Computed values

r2SCAN+rVV10 gives the (11-1) face of monoclinic CaYGaGeO6 (Pm, #6) a surface energy σ of 1.78 J/m2.